Simulation summary

C on O's site next to Ga on Al's site in alpha-Al2O3 (R-3c) (charge +3, spin 1/2, about C1 symmetry, nucleus: Ga with 5 O at 1.91 to 2.05 Å and 1 C at 2.12 Å, part of the defect, 2.12 Å from the atom with the most spin) was studied in r2SCAN on HSE06 geometries, where its ⁶⁹Ga nuclear quadrupole coupling eQV_zz/h equals 18.8 MHz and its atomic spin population (Voronoi partitioning) equals 0.031 electrons.
Within PBEsol on HSE06 geometries, Ca on Ga's site next to Hf on Ga's site in beta-Ga2O3 (C2/m) (charge +1, spin 1/2, on the Ga site with 6 O at a mean 2.00 Å and the Ga site with 6 O at a mean 2.00 Å, about C1 symmetry, nucleus: Ga with 6 O at 1.94 to 2.08 Å, 4.35 Å from the atom with the most spin) is found to have a ⁶⁹Ga nuclear quadrupole coupling eQV_zz/h of 11.6 MHz and an atomic spin population (Voronoi partitioning) of 0.000 electrons.
A magnesium atom occupying a gallium lattice site neighboring a magnesium atom occupying a gallium lattice site in hexagonal GaN (charge -1, spin 1/2, about Cs symmetry, nucleus: Ga with 4 N at 1.93 to 1.95 Å, 1.93 Å from the atom with the most spin, mean of 2 alike) was studied in hybrid DFT (HSE06), where its ⁶⁹Ga nuclear quadrupole coupling eQV_zz/h equals 6.61 MHz, its η equals 0.67, its atomic spin population (Voronoi partitioning) equals -0.007 electrons, its net s-electron spin within the atom's projector augmented-wave sphere equals -0.005 electrons, its spin-up minus spin-down p occupation in the atom's PAW sphere equals -0.012 electrons and its Nd↑ − Nd↓ in the atom's PAW sphere equals 0.009 electrons.